Simulation summary

| Crystal | Space group | System | Functional | S (900 K, doping 1e+18 cm⁻³) [μV/K] | S (900 K, doping 1e+19 cm⁻³) [μV/K] | S (900 K, doping 1e+20 cm⁻³) [μV/K] | S (900 K, doping 1e+21 cm⁻³) [μV/K] |
|---|---|---|---|---|---|---|---|
| orthorhombic BaGe$_{2}$O$_{5}$ | Cmce, No. 64 | positive charge carriers (holes) | r2SCAN+SOC | 781 | 582 | 384 | 191 |
| alpha-BaAl$_{2}$Ge$_{2}$ | - | mobile electrons | HSE06+SOC | -30 | -34 | -67 | -49 |